At the DFT-PBE level, Ga<sub>2</sub>Al<sub>2</sub>SiO<sub>8</sub> (space group No. 12) shows a mean atomic volume of 10.2 A^3/atom.

At the DFT-PBEsol level, nickel metaphosphate (space group No. 162) (remark: not the ground state) shows a total magnetic moment per atom of 0.22 μB per atom.

At the Stillinger-Weber (force field) level, ZnHg<sub>2</sub>S<sub>2</sub>Se (space group No. 156) shows a mean atomic volume of 24.0 A^3/atom.

At the WC level, silver substituting for indium (Ag<sub>In</sub>) in B2 PdIn (1 out of 16) shows a DOS within ~0.4 eV of E<sub>F</sub> of 0.338 states/eV per atom.

At the RPBE+D3 level, zinc-blende aluminum antimonide shows a polycrystalline longitudinal sound velocity of 4.718 km/s, a polycrystalline transverse sound velocity of 2.681 km/s and a θ<sub>D</sub> from the mean sound velocity of 286.6 K. In the lab, AlSb (F-43m) shows a longitudinal speed of sound of 4.91 km/s, a transverse speed of sound of 2.84 km/s and a Debye temperature of 292 K (zincblende, 300 K).

According to MACE-MPA-0 (machine-learned potential), intermetallic ZrNbZn<sub>2</sub> (space group No. 38) has a mean atomic volume of 17.5 A^3/atom.

At the DFT (LDA) level, sulfur substituting for nitrogen (S<sub>N</sub>) (site 1 of 2) in boron nitride (space group No. 187) (1 out of 18) (remark: doubtful: it includes the strain energy of another functional's geometry) shows an energy of substitution of 6.88 eV.

At the DFT-HSE06 level, an Al<sub>5</sub>P<sub>2</sub>As<sub>3</sub>(11-20) slab (space group No. 160) (5.9 Å thick film) shows a calculated electronic band gap of 1.00 eV.

At the DFT-PBEsol level, a (001) surface slab of intermetallic WMo (around 10 Å thick, {211} surface in the parent cubic setting, substitutional V on the outermost W sites) shows an E<sub>vac</sub> − E<sub>F</sub> of 3.96 eV.

At the DFT-PBEsol level, the (100) facet of hafnium titanium silicide HfTiSi<sub>2</sub> (space group No. 31) (9.2 Å thick film) shows a surface energy σ of 2.13 J m⁻².

At the DFT-PBE level, the (100) facet of scandium aluminum nitride ScAlN<sub>2</sub> (space group No. 12) (6.6 Å thick film) shows a conduction band minimum below the vacuum level of 2.73 eV.

According to DFT-PBEsol, an intermetallic HgIn<sub>2</sub>(100) slab (space group No. 139) (5.1 Å thick film) has a DOS within ~0.2 eV of E<sub>F</sub> of 0.461 states/eV per atom.